the gas-phase dissociative ionization e⁻ + BMe2(SMe) → BMe(SMe) + CH3⁺ + 2 e⁻ / ωB97M-V//ωB97X-D3(BJ) (remark: not checked against measurements) / 0 K thermochemical threshold energy 14.13 eV
CH$_3$NH$_2$* → CH$_3$NH* + H* on Ni/Si-terminated NiSi(111) / r2SCAN+rVV10//rev-vdW-DF2 (remark: not checked against measurements) / ΔE$_r$ (each adsorbed species calculated separately) -0.43 eV
orthorhombic TiSi (#62), free-standing [100] nanowire (d = 0.59 nm), 12 atoms per unit cell, composition Ti$_6$Si$_6$ / r2SCAN (remark: not checked against measurements; partly reconstructed from the ideal cut; magnetic here, unlike the bulk, perhaps spuriously) / energy ΔE above the bulk crystalline phase (T = 0 K) 1.368 eV atom⁻¹ / (E − E$_{bulk}$)/A at 0 K (A the nominal surface area) 2.18 J m-2
HfO$_2$, polar orthorhombic phase (Pca21), (101) layer strained biaxially by -2%, no domain walls, long axis as 1 and polarization direction as 3, fluorite taken as the nonpolar reference / r2SCAN (remark: not checked against measurements) / elastic constant C$_{11}$ 431 GPa / elastic constant C$_{22}$ 414 GPa / elastic constant C$_{33}$ 417 GPa / elastic constant C$_{23}$ 143 GPa / elastic constant C$_{13}$ 129 GPa / elastic constant C$_{12}$ 180 GPa
amorphous InGaZnO4, Ga atom (with a share of the trapped electrons; neighbours O at 1.89, 1.96 and 1.96 Å; nearest metal Ga at 2.51 Å; 1.84 Å from the defect) at an O vacancy (charge 0; the missing O was bonded to 1 In and 2 Ga; nearest metals Ga at 1.6 Å, Ga at 1.8 Å, In at 2.3 Å, Zn at 2.9 Å and Zn at 3.0 Å) / LAK on r2SCAN geometries (remark: such values missed their lab check; a learned potential made the glass) / ⁷¹Ga quadrupole coupling constant (C_Q) -28.1 MHz / quadrupolar asymmetry 0.44
alpha-quartz SiO$_2$ (#154), silicon vacancy defect (v$_{\mathrm{Si}}$), net magnetization 0 μB (q = 0), 1 μB (q = -1), metastable geometry for q = 0 / HISS (remark: may be a broken-symmetry spin state; one charge is never the lowest (negative U); such values missed their lab check) / Franck–Condon relaxation energy in charge state 0 after a vertical transition from charge state -1 2.22 eV / Franck–Condon relaxation energy in charge state -1 after a vertical transition from charge state 0 1.72 eV
cubic W (#229), H interstitial at the (112) CTB / RPBE on r2SCAN geometries (remark: not checked against measurements) / segregation energy at the lowest-energy site in the fault (negative = bound) -0.571 eV
free pair of neutral scandium and zirconium atoms, spin treatment: unrestricted, state: lowest found / scalar-relativistic r2SCAN (remark: spin-contaminated, so the true ground state's may differ) / difference between the numbers of majority- and minority-spin electrons at 2.2 Å 3
gas-phase DI process e⁻ + Co(SiH$_3$)(CO)$_3$ → 2e⁻ + Co(CO)$_3$⁺ + SiH$_3$ / B2GP-PLYP-D3(BJ)//ωB97X-D3(BJ) (remark: not checked against measurements; the double hybrid and the other functionals disagree) / 0 K thermochemical threshold energy 11.13 eV
a-SrTiO$_3$, reaction Ti-O + H2O → Ti-OH + H-O of one molecule with one Ti-O bond, one representative bond, r = 1.87 Å, attacked atom Ti (neighbors O ×4), leaving atom O (neighbors Ti ×2, Sr ×2, angles to the bond 89°/91°/136°) / r2SCAN+rVV10 (remark: barely checked against measurements; a learned potential made the glass; other bonds change too; probably about 0.2 eV too low, to judge by coupled cluster on molecules; the search is unsure in glasses with a metal; leaves out any barrier to the bond's final parting; a higher saddle may lie on the way) / saddle-point energy (isolated molecule + pristine glass taken as zero) 0.39 eV
gas-phase dissociative ionization e⁻ + HfCpBr → HfBr + Cp⁺ + 2 e⁻ / PBE0-D3(BJ)//ωB97X-D3(BJ) (remark: not checked against measurements; a ground state's spin is unsure) / 0 K thermochemical threshold energy 12.99 eV
fragmentation Ta(CH$_3$)$_2$NCl$_2$(a) → Ta(CH$_3$)NCl$_2$(a) + CH$_3$(a) on (10$\bar{1}$1)-oriented ε-TaN with nitrogen termination / rev-vdW-DF2 (remark: this method puts whole depositions too far uphill) / ΔE$_r$ (each adsorbed species calculated separately) -1.00 eV